- TaN (tantalum nitride) (P-6m2, no. 187), interstitial B diffusion, at rest B takes a site of N and pushes that atom out: PBEsol on rescaled r2SCAN geometries (remark: not checked against measurements; the path seems to pass a lower site, so the real barrier is higher; reaching this path from the most stable site may cost more) energy barrier to diffusion parallel to the (001) plane uncorrected for zero-point vibrations 0.65 eV, diffusion barrier in the (001) plane with r2SCAN zero-point correction 0.61 eV
- Ta2N (P-31m), F migration by the interstitial mechanism: r²SCAN (remark: not checked against measurements; reaching this path from the most stable site may cost more) energy barrier to diffusion parallel to the (001) plane uncorrected for zero-point vibrations 0.95 eV, migration energy E_m within the (001) plane including zero-point energy 0.90 eV
- TiB2 (titanium diboride) (P6/mmm, no. 191), interstitial O diffusion: r2SCAN+rVV10 on rescaled r2SCAN geometries (remark: not checked against measurements) energy barrier to diffusion parallel to the (001) plane uncorrected for zero-point vibrations 0.79 eV, diffusion barrier in the (001) plane with r2SCAN zero-point correction 0.75 eV
- W2C (ditungsten carbide) (P-31m, no. 162), interstitial H diffusion: RPBE on rescaled r2SCAN geometries (remark: not checked against measurements; reaching this path from the most stable site may cost more) energy barrier to diffusion parallel to the (001) plane uncorrected for zero-point vibrations 0.34 eV, diffusion barrier in the (001) plane with r2SCAN zero-point correction 0.43 eV